First-principles data

clean W(110) surface, surface W atom (bonded to 10 W, and to Mo and Cl of the adsorbate; level with the adsorbate-free surface's top heavy atom; one of 2 alike) beside the adsorbed product of the step MoCl3* → MoCl2* + Cl* (earlier: MoCl5 dissociates at its bond to Cl, then the fragment gives Cl to the face), coverage 0.88 per nm² | PBEsol ΔSCF on r2SCAN+rVV10 geometries (remark: its lab check passed, but had no case like this; one Cl had left the Mo atom beforehand, which the equation doesn't show; the product may have lower forms) | binding energy Eb of the tungsten 4f7/2 level with respect to the Fermi energy after calibration to one experimental line 31.29 eV | W 4f7/2 CLS relative to the substrate component -0.10 eV